Computed values

compound, symmetry, case, functional, remark, energy of substitution [eV]
RbSe, P31m, "cesium atom occupying a rubidium lattice site (site 1 of 2), 1 of 18 replaced", GGA-PBEsol, -, -0.04
BiTaO4, Pnc2, "antimony atom occupying a bismuth lattice site, 1 of 4 replaced", WC, doubtful: it includes the strain energy of another functional's geometry, 0.23
La2IrRhP2O2, P-4m2, "Mo substituting for Rh, 1 in 4", r²SCAN, -, -0.59
Ir2Ni3Cu3Al8, P4mm, "lithium atom occupying a copper lattice site (next to 8 Al, 1 Cu and 5 Ir), 1 of 6 replaced", PET-MAD-S 1.6 (machine-learned potential), -, -0.43
Nb2Ni9Cu, P4/mmm, "cobalt atom occupying a copper lattice site, 1 of 4 replaced", GGA-PBEsol, -, 0.49
ordered BeS0.5Se0.5, P-4m2, "phosphorus atom occupying a sulfur lattice site, 1 of 16 replaced", r²SCAN, -, 3.13
Ta2WMoS8, Imm2, "phosphorus atom occupying a sulfur lattice site (site 3 of 4), 1 of 16 replaced", HSE06+D3(BJ), -, 2.39
β-GaSe, -, "chromium atom occupying a gallium lattice site, 1 of 16 replaced", r2SCAN+D3(BJ), doubtful, 1.39
TaRuRhNi, Pmmm, "platinum atom occupying a ruthenium lattice site, 1 of 8 replaced", optB88-vdW, doubtful: it includes the strain energy of another functional's geometry, -0.88
3R-YCuO2, -, "lead atom occupying an yttrium lattice site, 1 of 7 replaced", HSE06, doubtful: it includes the strain energy of another functional's geometry, 8.06
La3NiAl5, P31m, "Ge substituting for Al (9-fold site), 1 in 15", SevenNet-l3i5 (machine-learned potential), -, -0.93
PtCu3Al3, R3m, "mercury atom occupying an aluminum lattice site (next to 9 Al and 3 Pt), 1 of 12 replaced", r²SCAN, -, 1.62